amorphous InGaZnO$_{4}$ generated with a cooling rate of 3 K/ps, Zn atom (bonded to 4 O; 2.72 Å from the defect) at interstitial H (charge +1; as a hydroxyl; nearest metals In at 2.5 Å, In at 2.7 Å, In at 2.7 Å, Zn at 2.7 Å and Ga at 2.7 Å); LAK on r²SCAN geometries (remark: such values missed their lab check; a learned potential made the glass; the sign means little, as η is near 1); ⁶⁷Zn quadrupolar coupling constant C_Q: -15.0 MHz